Simulation summary

| Crystal | Case | Method | Remark | Minimum Cl(molecule)–H(inhibitor) distance [Å] | h(Mo) of the precursor above the uppermost heavy atom of the unperturbed layer [Å] | Q$_{Bader}$(adsorbate) [e] |
|---|---|---|---|---|---|---|
| clean (110) facet of Mo | MoCl5 adsorbed on a full inhibitor layer of butyl(dimethylamino)dimethylsilane (bound by SiMe2(nBu)(NMe2) → SiC8H20N* + ½ H2; 2.0 per nm²), simulation cell cross-section 1.54 nm² | r²SCAN+rVV10 | the adsorbed precursor is ionized, so this holds only at about one per cell | 2.48 | -0.4 | -0.90 |